{"formula": "CoIr8", "sg": "I4/mmm", "case": "dilute V solute", "xc": "r2SCAN meta-GGA", "solution energy of V [eV]": -1.97, "enthalpy of solution of V at saturation [eV]": 0.24, "lattice volume change per dissolved vanadium atom [Å3]": 1.5}